{"formula": "P4/nmm CuMnAs(110) on P63/mmc Ti2GaC(0001)", "xc": "r2SCAN+rVV10", "shortest film–substrate distance [Å]": 2.56}
{"formula": "YN (100)/SnO2 (100) interface", "xc": "r2SCAN+rVV10", "W_sep [J/m2]": 0.931, "shortest film–substrate distance [Å]": 2.46, "interface dipole potential [eV]": -2.26}
{"formula": "V2B3 (010)/Cu2CdSnTe4 (001) stack", "xc": "r2SCAN+rVV10 with HSE06 band edges", "remark": "this method failed a lab check: a barrier's change between two metals on one substrate", "Schottky barrier Φn [eV]": -0.0158, "Schottky barrier Φp [eV]": 0.528}
{"formula": "ZrGe2 (010)/CaWO4 (001) interface", "xc": "r2SCAN+rVV10", "remark": "this method failed a lab check: work of separation", "W_sep [J/m2]": 1.49}
{"formula": "YMg (111)/Ru (0001) interface", "xc": "r2SCAN+rVV10", "W_sep [J/m2]": 3.26, "shortest film–substrate distance [Å]": 2.69, "work function difference (YMg minus Ru) [eV]": -2.34}
{"formula": "SrZnO2", "sg": "Pnma", "case": "(101) surface", "xc": "r2SCAN meta-GGA", "VBM depth below vacuum [eV]": 4.26}
{"formula": "SrO (100)/GdNbO4 (110) heterojunction", "xc": "r2SCAN+rVV10 with HSE06 band edges", "remark": "4f levels left out", "barrier height for holes going from SrO to GdNbO4 [eV]": 0.763, "barrier height for electrons going from GdNbO4 to SrO [eV]": 0.351}
{"formula": "SrP3", "sg": "No. 12", "xc": "HSE06 with spin-orbit coupling where it matters, at 300 K", "n-type DOS effective mass md* at the HSE06 level [mₑ]": 0.55}